Calculated properties

| Crystal | Space group | Case | Functional | Remark | Result |
|---|---|---|---|---|---|
| tetragonal BaTiO3 | P4mm, tetragonal | Li interstitial | DD-RSH-CAM | the perfect host is probably unstable at 0 K; a lower state may be missing; this method missed its lab check | transition level above valence band (+1/0) 3.65 eV; transition level below conduction band (+1/0) 0.67 eV |
| polar Pca2₁ phase of Hf0.5Zr0.5O2 with 12.5 cat.% Sc and compensating vacancies on 3.12% of O sites | - | 0% biaxially strained (111) film, disorder represented by a single Hf14Zr14Sc4O62 SQS, concerted polarization flip along the tetragonal pathway | HSE06 on r2SCAN+rVV10 geometries | - | theoretical band gap (at the transition state) 5.45 eV |
| missing O atom near the interface of amorphous ZrO2 with amorphous Al2O3 | - | 0.6 Å into the amorphous ZrO2 from interface 1, total charge 0, reaction: the O vacancy + H2 → 2 H on its cations | HSE06 | one path at one site in one model; the H2 is bound to the site; an end point may not be fully relaxed; more than one step, with one saddle converged; not checked against measurements | energy of the transition state relative to the neutral site alone and H2 in the gas 0.58 eV |
| the aqueous cleavage of the Si-H bond of SiH-H on an edge of a ten-atom cage cut from silicon and capped with H, as on a (100) face (a cluster model of silicon) by HF2⁻ | - | 3 further explicit waters, etchant at 1 mol/L, associative path | ωB97M-V/SMD//B3LYP-D4 | this method missed its lab check; the change with temperature is unreliable | Gibbs energy barrier at 80 °C (largest rise from the reactants or any minimum reached first) 90.9 kJ/mol; log10 of the Eyring rate per bond in s⁻¹ (80 °C, 1 mol/L of etchant) -0.6 |
| amorphous In-Ga-Zn oxide (In:Ga:Zn = 1:3:6) | - | O atom (bonded to 1 Ga and 3 Zn at 1.96 to 2.06 Å), defect-free, quenched sample 6 | r2SCAN with semicore states | such values missed their lab check; a learned potential made the glass | quadrupole coupling C_Q of ¹⁷O 3.28 MHz |
| reaction Ru(chd)(CO)3* → Ru(chd)(CO)2* + CO* on Al-terminated RuAl(100) precovered with 22.3 Ru per nm² | - | 1.61 nm² cell, chd: 1,3-cyclohexadiene | RPBE//rev-vdW-DF2 | the barrier may be too high, as the path starts above the reactants' lowest state; the search may have missed a lower arrangement of the layer; it binds differently on the clean surface | energy of the transition state less that on the clean surface, both relative to the gas -3.13 eV |
| zinc-blende InP | F-43m, cubic | Ga on the P site, charge +4, atom: Ga with 3 P at 2.70 Å and 6 In at 3.07 to 3.41 Å, part of the defect | HSE06 ΔSCF on r2SCAN geometries | such values missed their lab check, which had only other elements; one k-point can split like atoms by about 0.3 eV | core-level Ga 2p binding-energy shift (relative to Ga on P's site at charge -2) 3.98 eV |
| bixbyite In2O3 | - | N on the O site paired with Al on the In site, charge 0, spin 1/2, on the In site with 6 O at a mean 2.18 Å, about C1 symmetry, nucleus: In with 5 O at 2.11 to 2.22 Å and 1 N at 2.47 Å, 2.47 Å from the atom with the most spin | HSE06 | - | quadrupole coupling eQVzz/h of ¹¹⁵In -151 MHz; field-gradient asymmetry η 0.67; net spin on the atom (in its Voronoi cell) 0.019 electrons; net s spin on the atom (in its PAW sphere) -0.006 electrons; net p spin on the atom (in its PAW sphere) 0.006 electrons; net d spin on the atom (in its PAW sphere) 0.014 electrons |
| a bilayer of SnSSe (Se-Sn-S from the bottom) on ZrSe2 in AbC AcB stacking | - | sites lettered from the bottom, anions in capitals, strained to a common lattice | rev-vdW-DF2 | not checked against measurements | electrostatic potential step (vacuum above minus below) -246.9 mV; interlayer shear mode of rigid layers 17.0 cm-1; interlayer breathing mode of rigid layers 32.0 cm-1 |
| AlN(0001) with every outermost Al singly capped (OH:H2O = 3:1), after adsorptive uptake of 6.0 HCl nm⁻² | - | removal of one surface atom as AlCl3(g), surface area of 1.00 nm² per cell | r2SCAN+rVV10 | not checked against measurements; a rebuilt layer, which a real surface needn't reach; an upper bound; the polar slab has an unscreened field; the starting surface has a lower form | removal energy (at the easiest site found, with any ligands taken from the surface) 3.50 eV |
| single Al adatom at an W-substituted A-type step of Al(111), with every second edge atom replaced by W | - | - | r2SCAN+rVV10 | this method missed its lab check on metal adatoms; the adatom is metastable, as it's lower once it enters or rearranges the surface; probably depends on the cell's size; the slab's magnetism may be an artefact; the added element's arrangement is assumed | adsorption energy at the step's foot, from the free atom (negative if bound) -4.206 eV |
| Ga2O3 with an amorphous structure | - | O atom (bonded to 4 Ga at 1.86 to 2.25 Å), pristine structure from quench run 7 | r2SCAN with semicore states | such values missed their lab check; a learned potential made the glass | quadrupole coupling C_Q of ¹⁷O -4.20 MHz |
| amorphous SiO2 on amorphous InGaZnO4 (model 2) | - | Zn atom (bonded to 4 O at 1.84 to 2.13 Å; 5.4 Å from the defect's centre; 1.7 Å into the amorphous InGaZnO4 from the interface) at an O vacancy with added H (charge +3; 0.3 Å into the amorphous InGaZnO4 from the interface) in a stack | HSE06 ΔSCF | atoms' shifts narrowly missed their lab check; one small model of the interface; includes a wider rearrangement of the stack; atoms move off their sites; the passivant doesn't stay bonded at the defect | core-level Zn 2p binding-energy shift (relative to the mean line inside the amorphous InGaZnO4 without the defect) 1.22 eV |
| OH-terminated α-cristobalite SiO2(101) with 4.9 single Si-OH groups per nm² | - | band of the antisymmetric Si-O stretch of O bonded to two Si (one mode per cell) at the reacting site after the step O-SiMe3* + SiCl4 → O-SiCl3* + SiMe3Cl (earlier: SiMe3(NMe2) binds at O-H and loses NMe2 as HNMe2), in-plane cell area of 1.6 nm² | GGA-PBEsol | such values missed their lab check in r2SCAN+rVV10; the product may have lower forms | harmonic wavenumber 1122 cm-1 |
| nitrogen in-diffusion at Mo(100) | - | N overlayer of areal density 10.1 nm⁻² (8 atoms per cell), most weakly held atom penetrating from its optimal site no more than 2.15 Å beneath the surface to its optimal site 2.15 to 4.3 Å beneath it, remainder left adsorbed | rev-vdW-DF2 | not checked against measurements | overall barrier (without zero-point energy) 1.85 eV; zero-point correction to the barrier -0.01 eV; rate prefactor (300 °C) 5.7e+12 s⁻¹ |
| formation of W(SiH3O)(SiH3)F4 from WOF4 and Si2H6 via gas-phase addition | - | - | r2SCAN-D4//ωB97X-D3(BJ) (ωB97X-V for some structures) | not checked against measurements | activation enthalpy at 298 K (from separated reactants, singlet path) 152.2 kJ/mol |
| clean monoclinic HfO2(001) slab | - | Hf atom (bonded to 3 N and 5 C, and to 2 O of the surface) of intact adsorbed HfCp(NMe2)3, coverage = 0.95/nm2 | PBEsol ΔSCF on r2SCAN+rVV10 geometries | its lab check passed, but had no case like this; the surface is metastable, as it has a lower form; partly dissociated, with a bond stretched by over 18%; a bond of the surface opens; less sure for a transition metal in a compound | core-level Hf 4f7/2 binding-energy shift (relative to the substrate's own line) -0.71 eV |
| InGaZnO4 with an amorphous structure | - | Ga atom (neighbours O at 1.88, 1.92, 1.97 and 2.05 Å; H at 1.63 Å; nearest metal Zn at 2.97 Å; 1.63 Å from the defect) at an O vacancy with one H 4.1 Å away (charge -1; as H on metal; the missing O was bonded to 2 Ga and 1 Zn; the metals nearest to the vacant site are In at 2.0 Å, In at 2.1 Å, In at 2.4 Å, Ga at 2.8 Å and Ga at 3.5 Å) | HSE06 on r2SCAN geometries | such values missed their lab check; a learned potential made the glass; it may ionize in a larger cell; metals trap two of the electrons, and in HSE06 such forms are almost never as stable as charge +1 | quadrupole coupling C_Q of ⁷¹Ga -26.1 MHz; field-gradient asymmetry η 0.29 |
| arsenic dangling bond backed by two gallium atoms in the vicinity of the interface of Al2O3 with arsenic-terminated GaAs(001) | - | 0.7 Å into the GaAs from interface 1, the upper As-terminated (001) face of GaAs against Al2O3, total charge 0, reaction: among the atoms of As• + NH3, a step that breaks As-As, Al-N and N-H and forms As-N, As-H and Al-N | r²SCAN | one path at one site in one model; a more direct path may be much lower; only H's modes are counted; not checked against measurements | zero-point correction to the forward barrier (with hydrogen) -0.223 eV; zero-point correction to the forward barrier (with deuterium) -0.158 eV; zero-point correction to the reverse barrier (with hydrogen) -0.077 eV; zero-point correction to the reverse barrier (with deuterium) -0.055 eV; zero-point correction to the reaction energy (with hydrogen) -0.146 eV; zero-point correction to the reaction energy (with deuterium) -0.103 eV |
| Si0.5Ge0.5(100) (2×1) reconstruction with one Cl on each atom of the dimers | - | etch step (*Si)GeCl3 → *SiCl + GeCl2(g) (GeCl2 leaving; once the site has reacted with 2 Cl2), site with one Ge atom initially bonded to three Cl (2.17, 2.17, 2.17 Å) and one Si (2.52 Å), 1.22 nm² surface cell | HSE06-D3(BJ)//r2SCAN+rVV10 with a ωB97M-V cluster correction | r2SCAN+rVV10 missed its lab check on barriers; includes the strain of a crowded layer; one random arrangement of the alloy | activation barrier 0.39 eV |
| diffusion of the pair of substitutional Cu and a vacancy on Si sites along the (114)[1-10] symmetric tilt grain boundary in C11b MoSi2 | - | - | r²SCAN | not checked against measurements | segregation energy from the same defect in bulk MoSi2 (negative if bound) -3.75 eV |
| amorphous In-Ga-Zn oxide (In:Ga:Zn = 3:1:1) | - | O atom (bonded to 2 In and 1 Zn; 3.29 Å from the defect) at an O vacancy with one H 3.9 Å away (charge +1; as H on metal; the missing O was bonded to 1 In and 3 Zn; the metals nearest to the vacant site are Zn at 2.0 Å, Zn at 2.1 Å, Zn at 2.4 Å, In at 2.5 Å and In at 3.0 Å) | r²SCAN | such values missed their lab check; a learned potential made the glass | quadrupole coupling C_Q of ¹⁷O 3.37 MHz; field-gradient asymmetry η 0.56 |
| sapphire (Al2O3) | - | Co on the Al site, μ_tot(q = -1) = 3 μB, μ_tot(q = -2) = 2 μB | DD-r2SCAN | such values missed their lab check | vertical emission energy if radiative (electron capture at charge -1) 0.90 eV; vertical photoionization energy (electron release from charge -2) 3.23 eV; vertical emission energy if radiative (hole capture at charge -2) 6.92 eV; vertical photoionization energy (hole release from charge -1) 9.25 eV |
| gaseous C2Cl4 | - | name: tetrachloroethylene | G0W0@ωB97X-D3(BJ)//ωB97X-D3(BJ) | not checked against measurements | binding energy of occupied level 11 (counted from the highest, with levels of like energy grouped) 23.2 eV; binding energy of occupied level 12 (counted from the highest, with levels of like energy grouped) 25.7 eV; binding energy of occupied level 13 (counted from the highest, with levels of like energy grouped) 26.4 eV; binding energy of occupied level 14 (counted from the highest, with levels of like energy grouped) 27.7 eV; binding energy of occupied level 15 (counted from the highest, with levels of like energy grouped) 29.4 eV |
| H-terminated Ge(001)-(2×1) | - | reaction Si3H8(g) + H* → Si2H5* + SiH4(g) (exchange with a surface group; the molecule's Si atom gives one of its own H atoms to the leaving group, and takes the surface's) at a surface Ge atom, A = 2.56 nm² per surface cell | ωB97M-V//r2SCAN+rVV10 | not checked against measurements | adsorption energy before reaction (negative if bound) -0.62 eV; reaction energy (from the separated reactants to the separated products) -0.62 eV; reaction energy (from the separated reactants to the adsorbed products, before desorption) -0.86 eV; desorption energy of the gaseous product 0.23 eV |
| amorphous In-Zn-O with In:Zn = 5:1 | - | O atom (of a hydroxyl; neighbours Zn at 2.04 Å (which has 4 O), In at 2.20 Å (6 O), Zn at 2.25 Å (4 O); H at 0.965 Å; 0.97 Å from the defect) at interstitial H (charge +1; as a hydroxyl; nearest metals Zn at 2.6 Å, In at 2.7 Å, Zn at 2.8 Å, In at 2.9 Å and In at 3.2 Å) | r2SCAN with half a core hole | such values missed their lab check; a learned potential made the glass | shift of the onset of the O K-edge absorption (relative to the same atom without the defect) 2.67 eV; shift of the centroid of the O K-edge absorption (relative to the same atom without the defect) 1.35 eV |
| a 6-atom Mn cluster on monolayer 1T-PtSe2 | - | lowest heaped or upright form | r2SCAN+rVV10 | - | shortest Mn-Mn distance within the cluster 2.57 Å; shortest distance to a surface Se atom 2.47 Å; net Bader charge on the cluster 3.06 e; net Hirshfeld spin moment on the cluster 0.7 μB; adhesion energy against the free cluster frozen in this shape (positive if bound) 6.78 eV |
| wurtzite GaN | - | Zn on the Ga site paired with B on the Ga site, charge 0, spin 1/2, about C1 symmetry, nucleus: Ga with 4 N at 1.92 to 1.94 Å, 1.94 Å from the atom with the most spin | DD-PBE0 on HSE06 geometries | - | quadrupole coupling eQVzz/h of ⁶⁹Ga 12.0 MHz; net spin on the atom (in its Voronoi cell) -0.002 electrons |
| Pca2_1 ZrO2 (100) slab in vacuum (6 cation layers) | - | polar axis c, 1×2 cell, bare, doped with 1 N for O and 1 F for O per 51 Å² cell, dopants in the outermost cation layer | one-shot HSE06 on r2SCAN+rVV10 orbitals and geometries | the same calculation in r2SCAN+rVV10 missed its lab check; the doped film is only metastable with the dopants in the middle | segregation energy from the film's middle (negative if favorable) -0.875 eV per N |
| ordered Mg0.5Zn0.5Se | P-4m2, tetragonal | Sn on the Zn site, alloy with an ordered atomic arrangement | HSE06 | - | emission width at 300 K (electron capture at charge +2) 0.42 eV |
| reaction [Ba(H2O)9]²⁺ + C2H4NO2⁻ ⇌ [Ba(C2H4NO2)(H2O)8]⁺ + H2O in aqueous solution | - | ligand, in any protonation state: glycinate | r2SCAN-D4/SMD//B3LYP-D4 with no outer waters | the same calculation in ωB97M-V/SMD missed its lab check; the method's mean absolute error on like measurements is 10.1 log units | log10 of the binding constant at 25 °C 4.4 |
| Al1 Sc1 | Pm-3m, cubic | free-standing (110) slab, 2.39 nm thick,, thickness of 10 atomic planes | r²SCAN | - | density of states at the Fermi level 0.419 states/(eV atom) |